crystal  case  theory  remark  electronic energy of the singlet relative to the triplet [eV]
gaseous Rh(EtCp)  name: (ethylcyclopentadienyl)rhodium  B2GP-PLYP-D3(BJ)//ωB97X-D3(BJ)  the singlet is spin-contaminated, so the true gap is probably about twice this  0.25
gaseous MoCp(allyl)  name: (allyl)(cyclopentadienyl)molybdenum  r2SCAN-D4//ωB97X-D3(BJ)  a ground state's spin is unsure  0.02
gaseous MoF2(NH2)⁻  triplet, anion of: amidodifluoromolybdenum  B2GP-PLYP-D3(BJ)//ωB97X-D3(BJ)  the singlet is spin-contaminated, so the true gap is probably about twice this; a ground state's spin is unsure; spin-contaminated  0.32
gaseous Fe(CO)3(SMe2)  name: tricarbonyl(dimethyl sulfide)iron  B2GP-PLYP-D3(BJ)//ωB97X-D3(BJ)  a ground state's spin is unsure; spin-contaminated  -1.73
gaseous ReF4⁻  triplet, anion of: rhenium tetrafluoride  r2SCAN-D4//ωB97X-D3(BJ)  the singlet is spin-contaminated, so the true gap may differ much; a ground state's spin is unsure  0.17
gaseous MoF5⁻  triplet, anion of: molybdenum pentafluoride  ωB97M-V//ωB97X-D3(BJ)  the singlet is spin-contaminated, so the true gap is probably about twice this  0.38
gaseous P(OEt)  name: ethoxophosphorus  r2SCAN-D4//ωB97X-D3(BJ)  the singlet is spin-contaminated, so the true gap is probably about twice this  0.25
gaseous Ru(allyl)⁺  triplet, cation of: (allyl)ruthenium  B2GP-PLYP-D3(BJ)//ωB97X-D3(BJ)  the singlet is spin-contaminated, so the true gap is probably about twice this  0.36
gaseous TaMeCl⁺  triplet, cation of: chloro(methyl)tantalum  B2GP-PLYP-D3(BJ)//ωB97X-D3(BJ)  the singlet is spin-contaminated, so the true gap is probably about twice this  0.15
gaseous WOI⁻  triplet, anion of: iodooxotungsten  PBE0-D3(BJ)//ωB97X-D3(BJ)  the singlet is spin-contaminated, so the true gap is probably about twice this; a ground state's spin is unsure  0.27
gaseous P(NH2)  name: amidophosphorus  ωB97M-V//ωB97X-D3(BJ)  the singlet is spin-contaminated, so the true gap may differ much; a ground state's spin is unsure  -0.10
gaseous Ti(NMe2)⁻  triplet, anion of: (dimethylamido)titanium  r2SCAN-D4//ωB97X-D3(BJ)  the singlet is spin-contaminated, so the true gap is probably about twice this  0.52
gaseous As(SH)  name: (sulfanyl)arsenic  r2SCAN-D4//ωB97X-D3(BJ)  the singlet is spin-contaminated, so the true gap is probably about twice this  0.18
gaseous RhBr  name: rhodium monobromide  ωB97M-V//ωB97X-D3(BJ)  the singlet is spin-contaminated, so the true gap is probably about twice this  0.28
gaseous Rh(EtCp)2⁻  triplet, anion of: bis(ethylcyclopentadienyl)rhodium  B2GP-PLYP-D3(BJ)//ωB97X-D3(BJ)  a ground state's spin is unsure  -0.27
gaseous MoCl5(OMe2)⁻  triplet, anion of: pentachloro(dimethyl ether)molybdenum  ωB97M-V//ωB97X-D3(BJ)  the singlet is spin-contaminated, so the true gap is probably about twice this  0.35
gaseous ZrEt⁺  triplet, rearranged, cation of: ethylzirconium  ωB97M-V//ωB97X-D3(BJ)  the singlet is spin-contaminated, so the true gap is probably about twice this  0.22
gaseous Nb(SH)4⁻  triplet, anion of: tetrakis(sulfanyl)niobium  ωB97M-V//ωB97X-D3(BJ)  the singlet is spin-contaminated, so the true gap may differ much; a ground state's spin is unsure  0.01
gaseous NiF(acac)  name: (acetylacetonato)fluoronickel  B2GP-PLYP-D3(BJ)//ωB97X-D3(BJ)  the singlet is spin-contaminated, so the true gap may differ much  0.53
gaseous Ti(NMe2)⁺  triplet, cation of: (dimethylamido)titanium  ωB97M-V//ωB97X-D3(BJ)  the singlet is spin-contaminated, so the true gap is probably about twice this  0.37
gaseous P(SH)  name: (sulfanyl)phosphorus  PBE0-D3(BJ)//ωB97X-D3(BJ)  the singlet is spin-contaminated, so the true gap may differ much; a ground state's spin is unsure  0.13
gaseous In(PH3)⁻  triplet, anion of: (phosphine)indium  r2SCAN-D4//ωB97X-D3(BJ)  the singlet is spin-contaminated, so the true gap is probably about twice this  0.11
gaseous TaF(NH2)⁺  triplet, cation of: amidofluorotantalum  r2SCAN-D4//ωB97X-D3(BJ)  the singlet is spin-contaminated, so the true gap is probably about twice this; a ground state's spin is unsure  0.13
gaseous SOCl⁻  triplet, anion of: chlorooxosulfur  PBE0-D3(BJ)//ωB97X-D3(BJ)  a ground state's spin is unsure  0.05
gaseous W(OMe)2  name: dimethoxotungsten  r2SCAN-D4//ωB97X-D3(BJ)  the singlet is spin-contaminated, so the true gap is probably about twice this; a ground state's spin is unsure  -0.12
gaseous TaCl(NMe2)⁻  triplet, anion of: chloro(dimethylamido)tantalum  r2SCAN-D4//ωB97X-D3(BJ)  the singlet is spin-contaminated, so the true gap is probably about twice this; a ground state's spin is unsure  -0.06
gaseous MoOCl(OEt)  name: chloro(ethoxo)oxomolybdenum  r2SCAN-D4//ωB97X-D3(BJ)  the singlet is spin-contaminated, so the true gap may differ much  0.14
gaseous Ir(PH3)⁻  triplet, anion of: (phosphine)iridium  B2GP-PLYP-D3(BJ)//ωB97X-D3(BJ)  the singlet is spin-contaminated, so the true gap is probably about twice this; a ground state's spin is unsure  0.08
gaseous TiClBr2⁻  triplet, anion of: dibromochlorotitanium  ωB97M-V//ωB97X-D3(BJ)  the singlet is spin-contaminated, so the true gap is probably about twice this  0.30
gaseous IrCp(OH2)  name: aqua(cyclopentadienyl)iridium  B2GP-PLYP-D3(BJ)//ωB97X-D3(BJ)  a ground state's spin is unsure  -0.04
gaseous W(OH)3⁻  triplet, anion of: trihydroxotungsten  r2SCAN-D4//ωB97X-D3(BJ)  the singlet is spin-contaminated, so the true gap is probably about twice this  0.38
gaseous MoF2(NH2)⁺  triplet, cation of: amidodifluoromolybdenum  r2SCAN-D4//ωB97X-D3(BJ)  the singlet is spin-contaminated, so the true gap is probably about twice this  0.25